crystal  space group  case  method  remark  E_f [eV]
Al3AsSb2  Cm  neutral As-on-Sb antisite, 30-atom cell, from the pure elements  PBE  doubtful: it includes the strain energy of another functional's geometry  -0.63
ordered MoS1.5Se0.5  P3m1, no. 156  neutral antisite Se on the Mo sublattice (next to 3 S and 3 Se), 24-atom cell, from the pure elements  vdW-DF-C09  doubtful: it includes the strain energy of another functional's geometry  6.28